When tetragonal MoRh₃Al₂ (P4/mmm, #123) (-0.75% strain applied along the [001] axis) is calculated with DFT (PBEsol) (remark: doubtful: the average over energy may be far from the value at the Fermi level itself, and can even change the other way), the density of states within about 0.2 eV of the Fermi energy is 0.361 states/eV per atom. We ran SevenNet-l3i5 (machine-learned potential) on trigonal Au₇Ag₂ (P3̄1m, #162) and found that its c44 is 9.79 GPa, its Poisson's ratio (Hill) is 0.445, its polycrystalline longitudinal elastic wave velocity vl is 2.964 km/s, its polycrystalline shear wave velocity is 0.933 km/s and its θD from the mean sound velocity is 120.6 K. We ran HSE06 hybrid DFT on rhombohedral ScIn₃AlN₅ (R3m, #160) and found that its calculated minimum vertical band gap is 1.488 eV and its mh* (harmonic average over directions) is 0.575 m_e. We ran r2SCAN meta-GGA on CsLuCl2Br2 (R3m) (at 1.5 GPa) (remark: doubtful) and found that its effective mass of electrons is 1.62 m_e. We ran r2SCAN meta-GGA on orthorhombic Ca₄N₂Se (Cmcm, #63) and found that its ΔEf is -1.33 eV/atom. When monoclinic Na₃TaF₈ (sodium octafluorotantalate) (C2/c, #15) (biaxially strained by +2% in the (100) plane, cell otherwise fixed) is calculated with evGW0@r2SCAN, the calculated minimum vertical band gap is 10.06 eV. When rhombohedral Rb₂InAsBr₆ (R3̄, #148) is calculated with HSE06 hybrid DFT, the calculated minimum vertical band gap is 1.107 eV and the mh* (harmonic average over directions) is 0.110 m_e. We ran r2SCAN+rVV10 on trigonal NbMo₃Se₂Te₆ (P3m1, #156) and found that its ΔEf is -0.46 eV/atom.